| Compound | System | Method | Remark | Transition level above valence band of 4H-SiC (+2/+1) [eV] | Transition level below conduction band of 4H-SiC (+2/+1) [eV] | Transition level above valence band of amorphous SiO2 (+2/+1) [eV] | Transition level below conduction band of amorphous SiO2 (+2/+1) [eV] | Transition level above valence band of 4H-SiC (+1/0) [eV] | Transition level below conduction band of 4H-SiC (+1/0) [eV] |
|---|---|---|---|---|---|---|---|---|---|
| interstitial C near SiO$_2$ on the (0001)/(000-1) faces of 4H-SiC, model 3 | 5.4 Å inside 4H-SiC at interface 2 with SiO$_2$ (C face, (000$\bar{1}$)), bonds to 1 C plus 2 Si in the +2 charge state and to 4 Si in the -2 charge state | HSE | one site in one model; this method missed its lab check | 0.78 | 2.36 | 3.49 | 3.98 | 1.53 | 1.61 |